{"compound": "β-Si3N4", "system": "Mg in an interstitial position (Mg_i), q = +2, defect density 1×10²⁰ cm⁻³, without phonon-carrier scattering, orientational average", "method": "HSE06 (partly with r2SCAN force constants) + T-matrix and Boltzmann transport", "remark": "the same calculation in r2SCAN missed its lab check on dopants that give free carriers; the defect's scattering is probably a little low; this method makes the pure crystal's conductivity far too high; rough, as an atom is too loosely held to be harmonic", "added thermal resistivity at 300 K [m K/kW]": 2.0}